First-principles data

Task: estimate the r²SCAN+rVV10 result for a Cl atom (bonded to Si; Cl-Si 2.04 Å; one of 4 alike) of intact adsorbed Si2Cl6 on β-Si3N4(0001) with 6.0 NH2 and 6.0 NH per nm² (coverage 0.67 per nm²).
Answer: height above the adsorbate-free surface's top heavy atom 5.0 Å

Q: What does r²SCAN-D4//ωB97X-D3(BJ) give for gaseous AlH2(CF3) (name: dihydrido(trifluoromethyl)aluminium) (remark: not checked against measurements)?
A: The adiabatic ionization energy (the cation is rearranged) is 9.48 eV, the vertical electron affinity is 0.79 eV, the adiabatic electron affinity is 1.21 eV and the anion vertical detachment energy is 1.96 eV.

Q: What does PBEsol on HSE06 geometries give for a Zn substitutional on In (Zn_In) in c-In2O3 (charge 0, spin 1/2, on the In site with 6 O at a mean 2.19 Å, about C2 symmetry, nucleus: In with 6 O at 2.17 to 2.22 Å, 4.69 Å from the atom with the most spin, mean of 2 alike) (remark: a lower, rearranged state exists; the isotropic part lacks core polarization)?
A: The isotropic ¹¹⁵In hyperfine coupling a is -9.35 MHz and the axial ¹¹⁵In hyperfine coupling b (A∥ = a + 2b) is 0.26 MHz.

Task: estimate the HSE06 on r²SCAN geometries result for an In atom (bonded to 4 O and 1 H; to 5 O without the defect; 2.06 Å from the defect) at interstitial H (charge -1; as H on metal; nearest metals Zn at 1.6 Å, In at 2.1 Å, Ga at 2.4 Å, Ga at 3.1 Å and Ga at 3.2 Å) in amorphous In-Ga-Zn oxide (In:Ga:Zn = 1:3:2) (remark: such values missed their lab check, which had only other elements; a learned potential made the glass; usually not the lowest form at this charge; includes a lasting rearrangement of the glass).
Answer: quadrupole coupling C_Q of ¹¹⁵In -220 MHz

Task: estimate the rev-vdW-DF2 result for PH3 adsorbed on bare Ru(0001) (coverage 0.99 per nm², intact) (remark: at best metastable, as a reacted form is lower in r2SCAN+rVV10).
Answer: shortest bond from adsorbate P to surface Ru 2.30 Å

Task: estimate the rev-vdW-DF2//r²SCAN+rVV10 result for aniline adsorbed on bare GaN(10-10) (coverage 1.01 per nm², intact) (remark: not checked against measurements).
Answer: adsorption energy (negative if bound) -1.80 eV

Task: estimate the r²SCAN result for a C substitutional on Al (C_Al) in sapphire (Al2O3) (in its lowest form at each charge) (remark: not checked against measurements).
Answer: transition level above valence band (0/-1) 4.28 eV, pressure coefficient of the transition level's height above the valence band (0/-1) 12 meV/GPa and pressure coefficient of the transition level's depth below the conduction band (0/-1) 38 meV/GPa

Q: What does r²SCAN+rVV10 give for one Ar atom in porous organosilicate glass (SiCOH) with two methyl groups to three Si (modelled as Si27C18O45H54) (at one cell's lowest site, centred 2.85 Å from the nearest atom of the undisturbed glass, closest contact Ar to H 2.89 Å, at rest) (remark: the glass is a bond-switching model)?
A: The harmonic wavenumber of the guest with the glass held still (highest mode) is 60 cm-1 and the harmonic wavenumber of the guest with the glass held still (2nd highest mode) is 40 cm-1.